DFT results

With r2SCAN, we obtain for an O atom (bonded to 2 Ga and 1 Zn; 3.84 Å from the defect) at interstitial H (charge -1; as H on metal; nearest metals Zn at 1.7 Å, Zn at 1.8 Å, Ga at 3.0 Å, Ga at 3.1 Å and Ga at 3.1 Å) in a-GaZnO (Ga:Zn = 1:1) (remark: such values missed their lab check; a learned potential made the glass; usually not the lowest form at this charge) a NQCC C_Q for ¹⁷O of 4.84 MHz and an EFG asymmetry parameter η of 0.53.

With HSE06 on r2SCAN geometries, we obtain for an O atom (bonded to 1 Ga and 2 Zn; to 1 Ga and 3 Zn without the defect; 3.21 Å from the defect) at interstitial H (charge -1; as H on metal; nearest metals Zn at 1.6 Å, Zn at 1.8 Å, Ga at 2.5 Å, Zn at 3.1 Å and Zn at 3.3 Å) in In-Ga-Zn oxide (amorphous, 1:3:6 metal atomic ratio) (remark: such values missed their lab check; a learned potential made the glass; usually not the lowest form at this charge) a NQCC C_Q for ¹⁷O of 3.32 MHz.

Calculations on an O atom (bonded to 1 In and 2 Ga at 1.88 to 2.01 Å) in a-InGaO (In:Ga = 1:5) (undefected host, quenched structure no. 7) with LAK on r2SCAN geometries (remark: such values missed their lab check; a learned potential made the glass) yield a NQCC C_Q for ¹⁷O of 4.69 MHz.

With r2SCAN with semicore states, we obtain for an O atom (bonded to 3 Ga at 1.80 to 1.93 Å) in a-GaZnO (Ga:Zn = 5:1) (undefected host, quenched structure no. 7) (remark: such values missed their lab check; a learned potential made the glass) a NQCC C_Q for ¹⁷O of 5.62 MHz.

Calculations on an O atom (bonded to 1 Ga and 3 Zn; 3.15 Å from the defect) at an O vacancy (charge 0; the missing O was bonded to 4 Zn; nearest metals Zn at 1.6 Å, Zn at 1.7 Å, Zn at 1.9 Å, Zn at 2.4 Å and Zn at 3.1 Å) in a-GaZnO (Ga:Zn = 1:5) with LAK on r2SCAN geometries (remark: such values missed their lab check; a learned potential made the glass; the sign means little, as η is near 1) yield a NQCC C_Q for ¹⁷O of -2.27 MHz.

With HSE06 on r2SCAN geometries, we obtain for an O atom (bonded to 1 In and 3 Ga; 3.21 Å from the defect) at interstitial H (charge -1; as a hydroxyl; nearest metals Ga at 2.5 Å, Ga at 2.5 Å, Ga at 2.8 Å, In at 2.8 Å and In at 3.0 Å) in In-Ga-Zn oxide (amorphous, 1:2:1 metal atomic ratio) (remark: such values missed their lab check; a learned potential made the glass; it may ionize in a larger cell; metals trap two of the electrons, and in HSE06 such forms are almost never as stable as charge +1; includes a lasting rearrangement of the glass) a NQCC C_Q for ¹⁷O of 3.15 MHz.

Calculations on an O atom (bonded to 1 In, 2 Ga and 1 Zn at 1.91 to 2.16 Å) in In-Ga-Zn oxide (amorphous, 1:4:1 metal atomic ratio) (undefected host, quenched structure no. 6) with r2SCAN with semicore states (remark: such values missed their lab check; a learned potential made the glass) yield a NQCC C_Q for ¹⁷O of -1.56 MHz.

With LAK on r2SCAN geometries, we obtain for an O atom (bonded to 3 Ga at 1.87 to 1.95 Å) in Ga2O3 in the amorphous phase (undefected host, quenched structure no. 5) (remark: such values missed their lab check; a learned potential made the glass) a NQCC C_Q for ¹⁷O of 5.28 MHz.

With LAK on r2SCAN geometries, we obtain for an O atom (bonded to 2 In and 1 Zn; 2.61 Å from the defect) at interstitial H (charge -1; as H on metal; nearest metals Zn at 1.7 Å, In at 1.9 Å, In at 3.1 Å, Zn at 3.2 Å and In at 3.2 Å) in In-Ga-Zn oxide (amorphous, 4:1:1 metal atomic ratio) (remark: such values missed their lab check; a learned potential made the glass; usually not the lowest form at this charge) a NQCC C_Q for ¹⁷O of 5.55 MHz.

With LAK on r2SCAN geometries, we obtain for an O atom (bonded to 3 In and 1 Ga; 3.81 Å from the defect) at interstitial H (charge +1; as a hydroxyl; nearest metals Ga at 2.3 Å, In at 2.4 Å, In at 2.6 Å, Ga at 2.7 Å and In at 2.9 Å) in a-InGaO (In:Ga = 1:2) (remark: such values missed their lab check; a learned potential made the glass) a NQCC C_Q for ¹⁷O of 1.30 MHz.

Calculations on an O atom (bonded to 2 In and 1 Ga; 3.42 Å from the defect) at interstitial H (charge -1; as a hydroxyl; nearest metals Ga at 2.4 Å, In at 2.8 Å, In at 3.0 Å, In at 3.2 Å and Ga at 3.2 Å) in In-Ga-Zn oxide (amorphous, 3:2:1 metal atomic ratio) with r2SCAN (remark: such values missed their lab check; a learned potential made the glass; it may ionize in a larger cell; metals trap two of the electrons, and in HSE06 such forms are almost never as stable as charge +1; includes a lasting rearrangement of the glass) yield a NQCC C_Q for ¹⁷O of 3.42 MHz and an EFG asymmetry parameter η of 0.78.

Calculations on an O atom (bonded to 3 Ga; 2.92 Å from the defect) at an O vacancy holding two H (charge +2; as one H on metal and a hydroxyl; the missing O was bonded to 2 In and 2 Ga; nearest metals Ga at 1.9 Å, Ga at 2.4 Å, In at 2.5 Å, In at 3.0 Å and In at 3.4 Å) in amorphous In-Ga-Zn oxide (In:Ga:Zn = 2:3:1) with r2SCAN (remark: such values missed their lab check; a learned potential made the glass) yield a NQCC C_Q for ¹⁷O of 6.45 MHz and an EFG asymmetry parameter η of 0.36.

With LAK on r2SCAN geometries, we obtain for an O atom (bonded to 1 In and 2 Ga; to 2 In and 2 Ga without the defect; 3.32 Å from the defect) at interstitial H (charge -1; as a hydroxyl; nearest metals In at 2.4 Å, Ga at 2.4 Å, Ga at 2.5 Å, Ga at 2.8 Å and Ga at 3.1 Å) in a-InGaO (In:Ga = 1:1) (remark: such values missed their lab check; a learned potential made the glass; it may ionize in a larger cell; metals trap two of the electrons, and in HSE06 such forms are almost never as stable as charge +1) a NQCC C_Q for ¹⁷O of 3.90 MHz.

Calculations on an O atom (bonded to 4 In at 2.13 to 2.27 Å) in a-InGaO (In:Ga = 2:1) (undefected host, quenched structure no. 3) with LAK on r2SCAN geometries (remark: such values missed their lab check; a learned potential made the glass; the sign means little, as η is near 1) yield a NQCC C_Q for ¹⁷O of 2.69 MHz.

With LAK on r2SCAN geometries, we obtain for an O atom (bonded to 3 In at 2.01 to 2.16 Å) in a-InZnO (In:Zn = 5:1) (undefected host, quenched structure no. 5) (remark: such values missed their lab check; a learned potential made the glass) a NQCC C_Q for ¹⁷O of -2.76 MHz.

With r2SCAN with semicore states, we obtain for an O atom (bonded to 3 Ga at 1.87 to 1.89 Å) in amorphous Ga-Zn oxide (Ga:Zn = 2:1) (defect-free, quenched sample 6) (remark: such values missed their lab check; a learned potential made the glass) a NQCC C_Q for ¹⁷O of 5.70 MHz.

With LAK on r2SCAN geometries, we obtain for an O atom (bonded to 2 In and 2 Zn; 3.91 Å from the defect) at an O vacancy (charge +2; the missing O was bonded to 4 Zn; nearest metals Zn at 2.0 Å, Zn at 2.1 Å, Zn at 2.3 Å, Zn at 2.5 Å and Zn at 3.3 Å) in a-InZnO (In:Zn = 1:5) (remark: such values missed their lab check; a learned potential made the glass; includes a lasting rearrangement of the glass) a NQCC C_Q for ¹⁷O of 2.47 MHz.

Calculations on an O atom (bonded to 3 In; 3.41 Å from the defect) at an O vacancy holding one H (charge -1; as H on metal; the missing O was bonded to 3 In and 1 Zn; nearest metals In at 1.6 Å, In at 2.0 Å, Zn at 2.3 Å, In at 2.7 Å and In at 3.6 Å) in a-InZnO (In:Zn = 1:3) with LAK on r2SCAN geometries (remark: such values missed their lab check; a learned potential made the glass; it may ionize in a larger cell; metals trap two of the electrons, and in HSE06 such forms are almost never as stable as charge +1) yield a NQCC C_Q for ¹⁷O of 4.20 MHz.

With LAK on r2SCAN geometries, we obtain for an O atom (bonded to 1 In and 2 Ga; 2.81 Å from the defect) at an O vacancy with one H 2.6 Å away (charge -1; as H on metal; the missing O was bonded to 1 In, 1 Ga and 1 Zn; the metals nearest to the vacant site are In at 1.5 Å, Ga at 1.6 Å, Ga at 2.6 Å, Ga at 3.5 Å and Ga at 3.6 Å) in InGaZnO4 in the amorphous phase (remark: such values missed their lab check; a learned potential made the glass; the structure isn't a minimum in HSE06; metals trap two of the electrons, and in HSE06 such forms are almost never as stable as charge +1) a NQCC C_Q for ¹⁷O of 3.17 MHz.

Calculations on an O atom (bonded to 2 In and 2 Zn at 1.99 to 2.18 Å) in amorphous In-Zn oxide (In:Zn = 1:2) (defect-free, quenched sample 6) with r2SCAN with semicore states (remark: such values missed their lab check; a learned potential made the glass) yield a NQCC C_Q for ¹⁷O of 2.75 MHz.

Calculations on an O atom (bonded to 1 In and 2 Zn; to 2 In and 2 Zn without the defect; 3.03 Å from the defect) at interstitial H (charge -1; as H on metal; nearest metals Zn at 1.6 Å, In at 1.9 Å, Ga at 3.4 Å, Zn at 3.5 Å and Zn at 3.5 Å) in In-Ga-Zn oxide (amorphous, 2:1:2 metal atomic ratio) with r2SCAN (remark: such values missed their lab check; a learned potential made the glass; usually not the lowest form at this charge; the sign means little, as η is near 1) yield a NQCC C_Q for ¹⁷O of 3.82 MHz and an EFG asymmetry parameter η of 0.91.

Calculations on an O atom (bonded to 3 In and 1 Zn; 2.63 Å from the defect) at an O vacancy holding one H (charge -1; as H on metal; the missing O was bonded to 4 In; nearest metals In at 1.7 Å, In at 1.9 Å, In at 2.6 Å, In at 2.6 Å and In at 4.0 Å) in amorphous In-Ga-Zn oxide (In:Ga:Zn = 10:1:1) with LAK on r2SCAN geometries (remark: such values missed their lab check; a learned potential made the glass; it may ionize in a larger cell; metals trap two of the electrons, and in HSE06 such forms are almost never as stable as charge +1) yield a NQCC C_Q for ¹⁷O of -3.48 MHz.

Calculations on an O atom (neighbours Zn at 2.00 Å (which has 4 O), Zn at 2.02 Å (4 O), Zn at 2.07 Å (4 O), In at 2.12 Å (4 O); 2.32 Å from the defect) at an O vacancy (charge +2; the missing O was bonded to 2 In and 1 Zn; nearest metals Zn at 2.1 Å, In at 2.4 Å, In at 2.8 Å, Zn at 3.1 Å and Zn at 3.1 Å) in amorphous In-Ga-Zn oxide (In:Ga:Zn = 2:1:3) with r2SCAN (remark: such values missed their lab check; a learned potential made the glass; includes a lasting rearrangement of the glass) yield a NQCC C_Q for ¹⁷O of 1.17 MHz and an EFG asymmetry parameter η of 0.47.

Calculations on an O atom (bonded to 2 In and 2 Zn at 1.95 to 2.51 Å) in a-InZnO (In:Zn = 2:1) (undefected host, quenched structure no. 7) with r2SCAN with semicore states (remark: such values missed their lab check; a learned potential made the glass) yield a NQCC C_Q for ¹⁷O of 2.39 MHz.